Q: What does DFT (PBE) give for CHfSiSn (P3m1)?
A: The volume is 19.1 Å³ per atom.

Task: estimate the PET-MAD-S 1.6 (machine-learned potential) result for B2AlP2As (P3m1) (+2.4% uniaxial strain along [0001], other dimensions held).
Answer: lowest optical phonon at the zone centre (negative if imaginary) 113.8 cm⁻¹

Q: What does DFT (PBEsol) give for AsIMg2 (R3m) (ε_[11-20] = -3%, uniaxial)?
A: The theoretical smallest direct gap is 0.521 eV.

Q: What does DFT (PBE) give for a sheet of ZrAsBr?
A: The lowest optical phonon at the zone centre (negative if imaginary) is 81.33 cm⁻¹.

Task: estimate the DFT-LDA result for GeN2OSi (Cm).
Answer: mean electron effective mass 0.41 electron masses

Task: estimate the optB88-vdW result for a two-dimensional crystal of FeS (+1.5% in-plane uniaxial strain perpendicular to the shortest lattice vector, other dimensions fixed).
Answer: density of states within about 0.2 eV of the Fermi level 0.521 states/eV per atom, energy relative to the unstrained cell 1.238 meV/atom and uniaxial stress, positive in tension 1.086 N/m

Task: estimate the DFT (PBE) result for Ru2TaTi (P4/mmm).
Answer: formation energy -0.53 eV per atom

Q: What does DFT (PBEsol) give for CrTiN2 (P4/mmm) (+1.2% uniaxial strain along [001])?
A: The mean transverse strain is -0.190 %.

Task: estimate the PET-OMat-S+D3(BJ) (machine-learned potential) result for Al3As2Sb (P3m1).
Answer: shear modulus (Hill average) 34.67 GPa, Young's modulus (Hill average) 88.36 GPa, elastic constant C11 116.6 GPa, elastic constant C12 41.02 GPa, elastic constant C13 35.57 GPa and elastic constant C33 129.6 GPa

Q: What does DFT (PBE) give for BN2Sc (C2/m) ((001) plane strained biaxially by +2.4%, remaining dimensions unchanged)?
A: The theoretical band gap is 0.00 eV.

Task: estimate the DFT (PBE) result for SrCaZr2O6 (P4/mmm).
Answer: formation energy -3.21 eV per atom

Task: estimate the DFT (PBE) result for HfO9Sr3Zr2 (P4/mmm).
Answer: volume 14.4 Å³ per atom

Q: What does DFT (PBE) give for Ge2HfO8Zr (I-4m2)?
A: The volume is 11.9 Å³ per atom.

Task: estimate the DFT (PBE) result for MgO6Sr2W (I4/m) (ε_[001] = -0.8%, uniaxial) (remark: doubtful).
Answer: hole mass (harmonic mean over directions) 1.850 m_e

Q: What does DFT (PBEsol) give for MoTe4V (P-6m2) (-1.5% (0001) biaxial strain)?
A: The largest spin moment on one atom is 0.961 μB.

Q: What does r2SCAN meta-GGA give for CSi11 (C222)?
A: The formation energy is 0.64 eV per atom.